Simulation summary

## cubic titanium cobalt germanide TiCo2Ge [Pm-3m, no. 221]
r2SCAN+rVV10 results
density of states within about 0.4 eV of the Fermi energy: 0.356 states/eV per atom
near-E_F spin polarization: 80.01 %
max. atomic spin moment m_s: 1.199 Bohr magnetons

## CuInSbSe4 [Imma]
r2SCAN+D4 results
density of states within about 0.4 eV of the Fermi energy: 0.323 states/eV per atom

## MgCd3S3Se [Pmmm]
WC results
density of states within about 0.4 eV of the Fermi energy: 0.177 states/eV per atom

## orthorhombic lead silicide PbSi5 [Fmm2, no. 42], -2% uniaxial deformation along [100]
DFT (r2SCAN) results
density of states within about 0.4 eV of the Fermi energy: 0.119 states/eV per atom
ΔE vs. the undeformed cell: 3.832 meV per atom
applied uniaxial stress (σ > 0 for tension): -2.504 GPa

## tetragonal TiAl2 intermetallic [I41/amd, no. 141], +3% biaxial strain in (001), no Poisson relaxation
vdW-DF2 results
density of states within about 0.4 eV of the Fermi energy: 0.491 states/eV per atom

## Hf5Zr3N8 [P2/m], -2.25% biaxial strain in the (001) plane, other dimensions held
DFT (PBEsol) results
density of states within about 0.4 eV of the Fermi energy: 0.269 states/eV per atom
ΔE vs. the undeformed cell: 25.54 meV per atom
mean in-plane stress (negative in compression): -16.33 GPa

## La4Ni3O8 [I4/mmm]
BEEF-vdW results
density of states within about 0.4 eV of the Fermi energy: 0.276 states/eV per atom

## trigonal hafnium zirconium tantalum nitride Hf3Zr2TaN6 [P3m1, no. 156]
SOGGA11 results
density of states within about 0.4 eV of the Fermi energy: 0.270 states/eV per atom